Calculations on cleavage along a (001) plane doped with Ta at Mo sites in molybdenum disilicide (space group I4/mmm, No. 139) (C11b structure, 2.44 Ta per nm² or 1 per 4 primitive cells of the plane, charge-neutral cell, cleaved between atomic planes 1.33 Å apart, Si-terminated on both sides) with RPBE on rescaled r2SCAN geometries (remark: not checked against measurements) yield a change in relaxed work of separation per Ta atom (bulk-to-surface segregation energy, negative if embrittling) of -0.28 eV, a relative change in relaxed work of separation with respect to the pure crystal of -2.5 % and a relaxed work of separation W$_{sep}$ (both surfaces combined) of 4.24 J/m^2.